DFT results

Within MACE-MPA-0 (machine-learned potential), the neutral point defect Ir_Mg in Mg2IrCu3 [#166] (24-atom supercell, referenced to the pure elements) is found to have a formation energy of 1.4 eV. the (110) Cs2HgF6 surface [#225] (12.8-Å-thick slab) was studied in DFT (PBEsol), where its work function equals 7.2 eV. Within r2SCAN meta-GGA, the point defect Co_Rh in ScRhPtSn [#119] (1 out of 8) is found to have a density of states within about 0.4 eV of the Fermi level of 0.440 states/eV per atom, a spin polarisation near the Fermi level of 4.56 %, a net spin moment of the cell of 1.773 μB and a largest spin moment on one atom of 1.659 μB. The point defect As_S (site 3 of 3) in TiSn3S7Se [#160] (1 out of 14) was studied in HSE06 hybrid DFT, where its theoretical widest gap near the Fermi level equals 0.876 eV and its theoretical gap between filled and empty levels equals 0.000 eV.